Rh (P63/mmc) | r²SCAN | mean surface energy of the equilibrium shape 2.40 J/m² | share of the equilibrium shape on its main form of face 40 % | flatness of the equilibrium shape 1 | elongation of the equilibrium shape 1.01 | sphericity of the equilibrium shape 0.94 | formation energy of a 5 nm particle 0.285 eV per atom